Calculated properties

Compound & Space group & Case & Functional & Remark & Result \\
\hline
PbY$_2$C & #194 & on the lattice of Y2SnC & DFT-r2SCAN & - & density of states within about 0.2 eV of the Fermi level 0.357 states/eV per atom; shear modulus (Hill average) 54.11 GPa; Young's modulus (Hill average) 134.6 GPa; elastic constant C11 161.7 GPa; elastic constant C12 52.51 GPa; elastic constant C13 47.98 GPa \\
CuCoO$_4$ & #109 & at 12 GPa & DFT-HSE06 & - & magnetic moment 0.33 μB/atom \\
NbSe2 & P63/mmc & +3% uniaxial strain along [1-100], other dimensions held & r2SCAN+D3(BJ) & - & mean distance to the nearest neighbour 2.603 Å; shortest distance from Nb to its first shell of neighbours 2.602 Å; longest distance from Nb to its first shell of neighbours 2.624 Å \\
Sn$_2$TiSSe$_5$ & #156 & - & SCAN & doubtful: it includes the strain energy of another functional's geometry & formation energy -0.66 eV/atom \\